{"formula": "the reaction CCCHO* → CCCO* + H* on Ru(10-15)", "xc": "harmonic transition-state theory on optB88-vdW//rev-vdW-DF2", "remark": "the same calculation in rev-vdW-DF2 missed its lab check on barriers", "log10(k_f/s⁻¹) at 200 °C": 8.3, "log10(k_f/s⁻¹) at 300 °C": 9.3, "log10(k_f/s⁻¹) at 400 °C": 9.9, "log10 of the reverse rate coefficient in s⁻¹ per surface site at 300 °C, for unit coverages of the reacting species": 6.5}
{"formula": "a-SiO2 with a surface OH coverage of 4.1 per nm²", "case": "MoCl5 adsorbed on a full inhibitor layer of phenylphosphonic acid (bound by PhPO3H2 + OH* → PC6H6O3* + H2O; 3.4 per nm²), less one molecule per cell,, slab cell with a surface area of 1.45 nm²", "xc": "transition-state theory on optB88-vdW//r2SCAN+rVV10", "remark": "not checked against measurements; one patch of a glass that a learned potential made; the slab has a lower form; with estimated vibrations", "Arrhenius activation energy E_a,des for desorption of the intact molecule, T = 400 °C [eV]": 1.88, "log10 k_des (k_des in s⁻¹) for desorption of the intact molecule at 250 °C": -0.5, "log10 k_des (k_des in s⁻¹) for desorption of the intact molecule at 400 °C": 3.5, "log10 k_des (k_des in s⁻¹) for desorption of the intact molecule at 550 °C": 6.1}
{"formula": "a-Al2O3 with a surface OH coverage of 7.2 per nm²", "case": "reaction O-H* + MoO2Cl2 → O-MoO2Cl* + HCl at a full inhibitor layer of isopropanol (bound by iPrOH + OH* → C3H7O* + H2O; 3.6 per nm²), at a gas pressure of 10 Pa, in a 1.11 nm² simulation cell", "xc": "transition-state theory on HSE06-D3(BJ)//r2SCAN+rVV10", "remark": "not checked against measurements; one patch of a glass that a learned potential made; the slab has a lower form; with estimated vibrations", "log10 of the net turnover frequency in s⁻¹ at 250 °C, neglecting competing reactions": -1.9, "log10 of the net turnover frequency in s⁻¹ at 400 °C, neglecting competing reactions": -1.8, "log10 of the net turnover frequency in s⁻¹ at 550 °C, neglecting competing reactions": -1.7}
{"formula": "clean TiN(100)", "case": "reaction Ru(EtCp)2 → C14H17Ru* + H* (by C-H scission, on the surface's metal atoms; Ru(EtCp)2 = bis(ethylcyclopentadienyl)ruthenium) at a full inhibitor layer of hexafluoroacetylacetone (enol) (bound by Hhfac → C5HO2F6* + ½ H2; 2.8 per nm²), at a gas pressure of 10 Pa, in a 1.78 nm² simulation cell", "xc": "transition-state theory on rev-vdW-DF2//r2SCAN+rVV10", "remark": "not checked against measurements; from a constrained structure, not a true saddle; its electronic state is in doubt; the final products' energy is unknown; with estimated vibrations", "log10 of the net turnover frequency in s⁻¹ at 150 °C, neglecting competing reactions": -36.6, "log10 of the net turnover frequency in s⁻¹ at 250 °C, neglecting competing reactions": -29.8, "log10 of the net turnover frequency in s⁻¹ at 350 °C, neglecting competing reactions": -25.1}
{"formula": "InGaZnO4 (amorphous, low density, 4.75 g/cm³)", "case": "O atom (bonded to 2 In and 1 Ga; 3.48 Å from the defect) at interstitial H (charge -1; as H on metal; nearest metals In at 1.8 Å, Ga at 2.8 Å, In at 3.1 Å, In at 3.1 Å and Zn at 3.2 Å)", "xc": "r2SCAN", "remark": "such values missed their lab check; a learned potential made the glass; usually not the lowest form at this charge", "¹⁷O NMR quadrupolar coupling parameter C_Q [MHz]": 3.21, "η_Q": 0.51}
{"formula": "Al(CH3)2ClF* → Al(CH3)2Cl* + F* on the Al-terminated Al3Ta(110) surface", "xc": "optB88-vdW//rev-vdW-DF2", "remark": "the same calculation in rev-vdW-DF2 missed its lab check; the barrier may be too low, as DFT didn't follow the whole path", "barrier height from the adsorbed reactant to the transition state [eV]": 1.08}
{"formula": "atomic neon (one atom) on a freestanding monolayer h-BN nanosheet with a single N-site vacancy", "case": "the relaxed defect's two sides differ, and one is called the upper, in its physisorption well on the upper side", "xc": "r2SCAN+rVV10", "height above the sheet's mid-plane [Å]": 2.79, "lateral offset from the center of the defect [Å]": 2.69, "Ne Bader charge [e]": -0.01, "shortest distance between the guest Ne and the B atoms of the sheet [Å]": 3.28, "shortest distance between the guest Ne and the N atoms of the sheet [Å]": 3.23, "maximum atomic displacement in the sheet [Å]": 0.01}
{"formula": "diamond cubic silicon", "case": "substitutional Cd, charge 0, spin 1, about C3v symmetry, nucleus: Si with 4 Si at 2.31 to 2.36 Å, 2.31 Å from the atom with the most spin, mean of 3 alike", "xc": "HSE06", "remark": "the ground state is unsure; the isotropic part lacks core polarization", "Fermi-contact hyperfine coupling a for silicon-29 [MHz]": 3.85, "silicon-29 dipolar hyperfine coupling constant (A∥ − A_iso)/2 [MHz]": -0.68}
{"formula": "chlorinated monoclinic HfO2(-111), with 9.2 Cl per nm²", "case": "ligand transfer Cl* + HCOOH → HCOO* + HCl, which hands HCOO to a top Hf atom (originally bonded to 4 O and 3 Cl), 1.31 nm² cell", "xc": "transition-state theory on HSE06-D3(BJ)//r2SCAN+rVV10", "remark": "r2SCAN+rVV10 missed its lab check on barriers; a lower path may exist; includes the strain of a crowded layer", "common logarithm of the reaction frequency per free site in s⁻¹ at 150 °C, gas supplied at 1 Torr": -8.3, "common logarithm of the reaction frequency per free site in s⁻¹ at 250 °C, gas supplied at 1 Torr": -6.5, "common logarithm of the reaction frequency per free site in s⁻¹ at 350 °C, gas supplied at 1 Torr": -5.4, "log10 of the unimolecular rate constant in s⁻¹ at 150 °C, adsorbed state to transition state": -0.8, "log10 of the unimolecular rate constant in s⁻¹ at 250 °C, adsorbed state to transition state": 1.8, "log10 of the unimolecular rate constant in s⁻¹ at 350 °C, adsorbed state to transition state": 3.6}
{"formula": "a-Si3N4 surface bearing 4.3 NH2 groups and 4.3 NH groups per nm²", "case": "reaction Ru(tmm)(CO)3 → Ru(tmm)(CO)2* + CO (Ru(tmm)(CO)3 = tricarbonyl(trimethylenemethane)ruthenium) at a full inhibitor layer of pivalic acid (bound by tBuCOOH + NH2* → C5H9O2* + NH3; 3.4 per nm²), less one molecule per cell,, slab cell with a surface area of 1.16 nm²", "xc": "r2SCAN+rVV10", "remark": "not checked against measurements; its edge-sharing tetrahedra may be unusually reactive; one patch of a glass that a learned potential made; the slab has a lower form", "reaction energy to the adsorbed products, relative to the separated reactants [eV]": 1.12, "net reaction energy with reactants and products at infinite separation [eV]": 1.13}
{"formula": "one Cu atom on free-standing pristine monolayer 1T-PtS2", "case": "where it lands, in a periodic sheet of 48 atoms", "xc": "r2SCAN+rVV10", "remark": "the spin state depends on the k-mesh", "HOMO energy relative to the vacuum level on the atom's side [eV]": -5.17, "LUMO energy referenced to vacuum at the atom-bearing face [eV]": -4.84}
{"formula": "porous organosilicate glass (SiCOH) with two methyl groups to three Si (modelled as Si27C18O45H54)", "case": "reaction Si-CH3 + H2 → Si-H + CH4 of one molecule with one Si-CH3 bond, at one 1.84 Å bond picked for a low transition state, with the attacked Si bonded to 3 O and 1 C, and the leaving C to 3 H and 1 Si at angles of 109°, 111° and 112° to the bond, in the product", "xc": "r2SCAN+rVV10", "remark": "the glass is a bond-switching model", "Si–H distance (attacked atom to the molecule's attacking atom) [Å]": 1.47}
{"formula": "H⁻ + Os channel in DEA to gaseous OsH", "xc": "CCSD(T)//ωB97X-D3(BJ)", "remark": "not checked against measurements", "0 K thermochemical threshold energy [eV]": 1.77}
{"formula": "bare rutile TiO2(110)", "case": "ordered monolayer of the thiol C8H18S (R-SH → RS* + H*, R = octyl, H* on a surface anion), 5.23 molecules/nm², 2 per cell", "xc": "rev-vdW-DF2", "remark": "sensitive to the slab's thickness; not every molecule is bonded to the surface; protons moved, so the layer isn't quite the equation's product", "number of gauche defects in the chains [per cell]": 0, "average number of bonds between adsorbate and surface, N_b [per molecule]": 0.5, "d(S_mol–Ti_surf) [Å]": 2.39}
{"formula": "wurtzite GaN", "sg": "P63mc", "case": "interstitial Fe, charge +1, spin 3/2, about C3v symmetry, nucleus: N with 4 Ga at 1.94 to 2.09 Å and 1 Fe at 2.11 Å, 2.11 Å from the atom with the most spin, mean of 3 alike", "xc": "PBEsol on HSE06 geometries", "¹⁴N isotropic hyperfine coupling constant [MHz]": 4.35, "axial part b of the ¹⁴N hyperfine interaction (A∥ = a_iso + 2b) [MHz]": 0.49, "C_Q(¹⁴N) [MHz]": 0.57, "spin-up minus spin-down electron count in the atom's Voronoi cell [electrons]": 0.052}
{"formula": "reaction SiH4* → SiH3* + H* on Ni-terminated δ-Ni2Si(100) (axes b < a < c) precovered with 1.9 (EtCp) per nm²", "case": "lateral cell area: 1.57 nm²", "xc": "rev-vdW-DF2", "remark": "not checked against measurements; it may split as it lands", "reaction energy for separately adsorbed reactants and products [eV]": 0.16}
{"formula": "second intermediate in the aqueous cleavage of the Si-N bond of Si(NHSiH3)2(NH2)-NH2 (a cluster model of silicon nitride) by acid hydrolysis with H3O⁺", "case": "3 further explicit waters, etchant at 1 mol/L, associative path; at this point: adduct", "xc": "ωB97M-V/SMD//B3LYP-D4", "Si–N(leaving group) Wiberg bond index": 0.73, "IAO charge on the central Si atom [e]": 1.72, "IAO charge on the leaving N [e]": -1.00, "Si-O Wiberg bond order (new bond)": 0.49}
{"formula": "ScSi", "sg": "Cmcm", "case": "(010) surface, outer planes as cut: Si/Si/Sc/Sc at depths of 0.0/1.6/2.2/4.4 Å, axes: 4.0 × 9.9 × 3.7 Å", "xc": "rev-vdW-DF2", "remark": "not checked against measurements", "surface energy γ (at mid-range chemical potentials) [J/m2]": 2.57, "surface energy γ (Si-poor limit) [J/m2]": 3.18, "surface energy γ (Si-rich limit) [J/m2]": 1.96}
{"formula": "polar orthorhombic (Pca21) Hf0.25Zr0.75O2 with uncompensated vacancies on 1.56% of the O sites", "case": "stress-free, one quasi-random Zr24Hf8O63 cell", "xc": "r2SCAN+rVV10", "density [g/cm3]": 7.137, "effective phonon frequency of the polar modes [cm-1]": 311}
{"formula": "wurtzite AlN in which Ca replaces 8.33% of the cations and O replaces 8.33% of the anions", "case": "unstressed, disorder represented by a single Al44Ca4N44O4 quasirandom cell", "xc": "r2SCAN", "remark": "not checked against measurements", "lattice parameter a [Å]": 3.161, "cell length c [Å]": 5.008}
{"formula": "polar Pca2₁ phase of Hf0.5Zr0.5O2 with 3.12 cat.% Mg and compensating vacancies on 1.56% of O sites", "case": "(001)-oriented film at -1% biaxial strain, single Zr16Hf15MgO63 special quasirandom structure", "xc": "r2SCAN", "remark": "not checked against measurements", "direction-averaged clamped-strain static permittivity": 22.7, "static dielectric constant normal to the film at fixed strain": 24.7, "direction-averaged optical permittivity": 4.81, "static relative permittivity ε_r along the long axis a at constant strain": 19.6, "ε_22^S (static)": 23.7, "ε_33^S (static, polar axis c)": 24.7}
{"formula": "clean Cu(100) surface", "case": "reaction aniline → C6H6N* + H* (by C-H scission), at a gas pressure of 10 Pa, in a 1.01 nm² simulation cell", "xc": "transition-state theory on r2SCAN+rVV10", "remark": "this method missed its lab check on sticking probabilities; assumes that the H is carried off; with estimated vibrations", "log10 of the net turnover frequency in s⁻¹ at 150 °C, neglecting competing reactions": -2.3, "log10 of the net turnover frequency in s⁻¹ at 250 °C, neglecting competing reactions": 0.3, "log10 of the net turnover frequency in s⁻¹ at 350 °C, neglecting competing reactions": 0.4, "log10 of the net turnover frequency in s⁻¹ at 450 °C, neglecting competing reactions": 0.3}
{"formula": "bare NiSi(010), in the setting Pnma, whose b is the shortest axis", "case": "C atom (bonded to H and 2 C, and to Ni of the surface; one of 2 alike) of intact adsorbed MgCp2, coverage 0.89 per nm²", "xc": "r2SCAN ΔSCF on r2SCAN+rVV10 geometries", "remark": "its lab check passed, but had no case like this; the thin slab distorts; the surface is metastable, as it has a lower form; partly dissociated, with a bond stretched by over 18%; at best metastable, as a reacted form is lower", "carbon 1s electron binding energy below the Fermi level after calibration against a single experimental peak [eV]": 284.23}